DFT results

TlCaCrCl6 in P-31c by r2SCAN+U+rVV10 => electron DOS effective mass 6.3 mₑ, effective density of states at the conduction band edge at 300 K 4e+20 cm^-3, separation between the lowest conduction band and the next one of the same spin 0.00 eV, effective hole mass 0.74 mₑ, hole density-of-states effective mass 0.71 mₑ, Nv at 300 K 1.5e+19 cm^-3